Computed values

formula & symmetry & case & method & remark & result \\
\hline
rutile titanium(IV) oxide & - & Ga_Ti defect, charge 0, spin 1/2, about C1 symmetry & HSE06 & - & combined contribution of all gallium atoms to the net spin magnetisation -0.01 electrons; combined contribution of all oxygen atoms to the net spin magnetisation 1.06 electrons; combined contribution of all titanium atoms to the net spin magnetisation -0.05 electrons \\
amorphous In-Ga-Zn-O (In:Ga:Zn = 1:3:2) & - & O atom (bonded to 1 In and 2 Ga; 3.20 Å from the defect) at interstitial H (charge -1; as a hydroxyl; nearest metals Ga at 2.4 Å, Ga at 2.5 Å, Ga at 2.5 Å, Ga at 2.7 Å and In at 3.3 Å) & r2SCAN & such values missed their lab check; a learned potential made the glass; it may ionize in a larger cell; metals trap two of the electrons, and in HSE06 such forms are almost never as stable as charge +1 & nuclear quadrupole coupling constant C_Q of ¹⁷O 5.90 MHz; asymmetry parameter of the nuclear quadrupole interaction 0.46 \\
the gas-phase reaction MoOBr → MoBr + O & - & - & optB88-vdW//PBE0-D3(BJ) & not checked against measurements & enthalpy of reaction at 298 K 665.0 kJ mol⁻¹ \\
InGaZnO4 in a low-density amorphous state at 5.24 g/cm³ & - & Zn atom (neighbours O at 1.89, 1.95, 1.97 and 2.03 Å; nearest metal Ga at 2.88 Å; 3.46 Å from the defect) at an O vacancy (charge +2; the missing O was bonded to 2 Ga and 1 Zn; nearest metals Ga at 2.2 Å, Zn at 2.3 Å, Ga at 2.6 Å, Zn at 3.0 Å and Ga at 3.3 Å) & LAK on r²SCAN geometries & such values missed their lab check; a learned potential made the glass; the structure isn't a minimum in HSE06; includes a lasting rearrangement of the glass & QCC C_Q for Zn-67 20.8 MHz; asymmetry parameter of the nuclear quadrupole interaction 0.76 \\
am-In2O3 & - & O atom (bonded to 3 In; 3.05 Å from the defect) at an O vacancy (charge 0; the missing O was bonded to 4 In; nearest metals In at 1.6 Å, In at 2.1 Å, In at 2.1 Å and In at 2.7 Å) & LAK on r²SCAN geometries & such values missed their lab check; a learned potential made the glass; it may ionize in a larger cell & nuclear quadrupole coupling constant C_Q of ¹⁷O 4.57 MHz \\
TiN(111) covered by a complete O layer continuing the N sublattice, with H on one third of the O atoms & - & reaction O-H* + TiCl4 → O-TiCl3* + HCl, 0.93 nm² cell & r²SCAN+rVV10 & a structure isn't fully relaxed & interatomic distance across the newly formed Ti–O bond in the relaxed product 1.85 angstrom \\
α-quartz SiO2 & P3221 & Al on Si's site next to Ge on Si's site, charge 0, spin 1/2, about C1 symmetry, nucleus: O with 1 Ge at 1.80 Å and 1 Al at 1.84 Å, with the most spin & HSE06 & HSE06, which gave the structure, may spread the hole too far & smallest-magnitude principal value of the ¹⁷O hyperfine tensor 69.3 MHz; principal component of A(¹⁷O) with the second-largest magnitude 71.5 MHz; principal component of A(¹⁷O) with the largest absolute value -273 MHz; core spin-polarisation contribution to A_iso(¹⁷O) 96.8 MHz \\
β-Si3N4 & P63/m & P on Si's site next to a vacancy of N, charge 0, on the N site with 3 Si at 1.73 to 1.74 Å, atom: N with 1 P at 1.72 Å and 2 Si at 1.74 to 1.76 Å, 1.7 Å from the defect & r2SCAN & the vacancy's electrons may be shared out unevenly & ground-state Bader charge of N -2.23 e; shift in the QTAIM atomic charge of N from its value in the defect-free crystal 0.08 e \\
the reaction Mo((CH3)3CN)2(N(CH3)2)2* + H* → Mo((CH3)3CN)2(N(CH3)2)* + HN(CH3)2* on Mo(111) & - & - & harmonic transition-state theory on RPBE//rev-vdW-DF2 & only an estimate, as no saddle converged & base-10 logarithm of the per-site forward rate constant in s⁻¹ at 200 °C and unit coverages 13.0; base-10 logarithm of the per-site forward rate constant in s⁻¹ at 300 °C and unit coverages 13.1; base-10 logarithm of the per-site forward rate constant in s⁻¹ at 400 °C and unit coverages 13.1; log10(k_rev/s⁻¹) at 300 °C, per site at unit coverages -7.7 \\
cyclo-CH2CH2CH2CH2CH2CH2CH2CH2 adsorbed on Cu(111) & - & - & r²SCAN+rVV10//rev-vdW-DF2 & the same calculation in rev-vdW-DF2 missed its lab check & adsorption energy, with more negative values meaning stronger binding -0.79 eV; formation energy relative to CH4(g) and H2(g) 5.39 eV \\
CH3CH2C(O)CHCHCHCH adsorbed on Ir(111) & - & - & rev-vdW-DF2 & - & nearest surface Ir distance from adsorbate C 2.00 angstrom; nearest surface Ir distance from adsorbate O 2.12 angstrom; maximum C-C bond length within the adsorbate 1.52 angstrom; r(C–O) within the adsorbate 1.27 angstrom \\
monoclinic zirconium(IV) oxide & - & In_Zr defect & r2SCAN & - & shortest In–O bond length, q = -1 2.10 angstrom; Δr(In) from the lattice site, q = -1 0.05 angstrom \\
amorphous In-Ga oxide (In:Ga = 3:1) & - & Ga atom (with a share of the trapped electrons; neighbours O at 1.86, 1.88 and 1.89 Å; nearest metal In at 2.74 Å; 1.31 Å from the defect) at an O vacancy holding one H (charge -1; as H on metal; the missing O was bonded to 3 In and 1 Ga; nearest metals Ga at 1.3 Å, In at 1.7 Å, In at 2.6 Å, In at 2.6 Å and In at 3.7 Å) & LAK ΔSCF on r²SCAN geometries & not checked against measurements; a learned potential made the glass; metals trap two of the electrons, and in HSE06 such forms are almost never as stable as charge +1; without the cell's charged background, about 0.2 eV higher per unit of positive charge & ΔEB(Ga 2p) with respect to the pristine-film Ga average -0.14 eV \\
La-doped wurtzite Ga0.75Sc0.25N with La on 8.33% of cation sites & - & stress-free, one quasi-random Ga32Sc12La4N48 cell, lowest unconstrained path found for polarization reversal in 48 formula units & HSE06 on r²SCAN+rVV10 geometries & not checked against measurements & polarization switching barrier 66.6 meV per formula unit \\
the (11-25)[1-100] symmetric tilt grain boundary in hcp Ti & - & - & r2SCAN & not checked against measurements & energy per unit area to cleave the defect-free crystal along the boundary planes 4.34 J m-2 \\
gas-phase reaction NH3 → NH2 + H & - & - & r²SCAN-D4//PBE0-D3(BJ) & not checked against measurements & bond strength as the dissociation enthalpy at T = 298 K 430.3 kJ mol⁻¹ \\